Calculations on tetragonal UAuSb<sub>2</sub> (P4/nmm, tetragonal) with r²SCAN yield a formation enthalpy of -0.5 eV atom⁻¹.

With r2SCAN+U, we obtain for monoclinic AgNi<sub>2</sub>F<sub>6</sub> (P2<sub>1</sub>/c, monoclinic) a site magnetic moment (max.) of 1.72 Bohr magnetons, a saturation magnetization of 0.00 T and an energy of the lowest non-ferromagnetic order relative to the ferromagnetic state of -33 meV per magnetic atom.